DFT results

crystal; space group; method; lifetime of electrons at 2 eV by G0W0 [fs]; inelastic mean free path of electrons at 2 eV by G0W0 [nm]; inelastic mean free path of electrons at 5 eV by G0W0 [nm]; lifetime of holes at 2 eV by G0W0 [fs]; inelastic mean free path of holes at 2 eV by G0W0 [nm]
AsHfTa; Pnma; G0W0@r²SCAN; 10.7; 4.2; 0.6; 11.2; 2.2
β-NNb2; P-31m; G0W0@r²SCAN; 7.4; 2.4; 0.4; 7.6; 1.96